| crystal | space group | functional | net spin moment [μ_B/atom] |
|---|---|---|---|
| Sr<sub>2</sub>FeAs<sub>2</sub>O<sub>8</sub> | C2/m | r²SCAN | 0.00 |